DFT results

bare TiN(100), bis(tert-butylimido)bis(dimethylamido)molybdenum adsorbed on a full inhibitor layer of aniline (bound by aniline → C6H6N* + ½ H2; 4.5 per nm²), 1.78 nm² cell | r2SCAN+rVV10 (remark: its electronic state is in doubt) | shortest distance from the molecule's H to an inhibitor's H: 2.27 Å | height of the precursor's Mo above the undisturbed layer's top heavy atom: 4.3 Å | net Bader charge of the adsorbed molecule: 0.01 e
bare W(110), tetrakis(dimethylamido)hafnium adsorbed on a full inhibitor layer of butylamine (bound by BuNH2 → C4H10N* + ½ H2; 6.1 per nm²), less one molecule per cell,, 1.48 nm² cell | r2SCAN+rVV10 | shortest distance from the molecule's H to an inhibitor's H: 2.21 Å | height of the precursor's Hf above the undisturbed layer's top heavy atom: 3.1 Å | net Bader charge of the adsorbed molecule: 0.01 e
bare Ru(0001), tetrakis(ethylmethylamido)hafnium adsorbed on a full inhibitor layer of trimethoxy(propyl)silane (bound by Si(nPr)(OMe)3 → SiC6H15O3* + ½ H2; 1.9 per nm²), 1.57 nm² cell | r2SCAN+rVV10 | shortest distance from the molecule's H to an inhibitor's H: 2.24 Å | height of the precursor's Hf above the undisturbed layer's top heavy atom: 2.3 Å | net Bader charge of the adsorbed molecule: 0.01 e